Calculated properties

| Formula | Space group | System | Theory | Result |
|---|---|---|---|---|
| titanium monosilicide | Cmmm, #65 | - | optB88-vdW | density of states within about 0.2 eV of the Fermi energy 0.598 states/eV per atom |
| Mo2 Nb1 Se8 W1 | Pmm2, #25 | +1.5% biaxial strain in the (010) plane | rVV10 | density of states within about 0.4 eV of the Fermi energy 0.363 states/eV per atom; total energy per atom referenced to zero strain 5.686 meV per atom; mean in-plane stress σ∥ (positive = tensile) 2.698 GPa |